r²SCAN+rVV10 run on triclinic C25H30Cl2FeN6O8 [P1, no. 1] finished: volume per atom = 9.6 Å3/atom
HSE06 run on tetragonal BaCoCl4 (barium cobalt chloride) [I4_1/amd, no. 141] finished: computed band gap = 4.80 eV
r2SCAN run on orthorhombic La2Cu3Si5 (lanthanum copper silicide) [Ibam, no. 72] finished: 3p orbital population per Si atom (occupied states) = 2.9, EF-referenced center of mass of the occupied Si 3p partial DOS = -3.92 eV
r²SCAN+rVV10 run on monoclinic C16H8Br2N2 [Cc, no. 9] finished: E_form = 0.14 eV per atom
r2SCAN run on AuIrS2 [P2/c] finished: main component Vzz of the EFG tensor at S = -2.59 ×10²¹ V/m², EFG asymmetry parameter η at the S site = 0.81, absolute value of eQV_zz/h at the sulfur nucleus = 4.34 MHz, highest zero-field quadrupole resonance frequency of the S nuclei = 2.40 MHz
r²SCAN+rVV10 run on EuBiSb [Cmcm] finished: E_form = -0.82 eV per atom
r2SCAN run on monoclinic LaHfF7 (lanthanum hafnium fluoride) [P2_1, no. 4] finished: b-axis hole mass mh,b = 8.0 mₑ
r²SCAN+U run on orthorhombic Ag2FeO4 (silver iron oxide) [Fddd, no. 70] finished: E_form = -0.58 eV per atom
r²SCAN+rVV10 run on orthorhombic V2MoO8 (vanadium molybdenum oxide) [Cmm2, no. 35] finished: me* along a = 0.54 mₑ, electron effective mass along b = 3.1 mₑ, effective electron mass in the c direction = 5.2 mₑ
r²SCAN+rVV10 run on Na3LiTl4Br8 [R-3m] finished: E_form = -1.33 eV per atom
r2SCAN run on cubic Y-Ni-Ag compound Y12Ni6Ag [Im-3, no. 204] finished: E_form = -0.27 eV per atom
r2SCAN run on trigonal Sr9Sn3N2 (strontium tin nitride) [P-3m1, no. 164] finished: μ_0M_s = 0.022 T, spin polarization ratio at the Fermi level = 25 %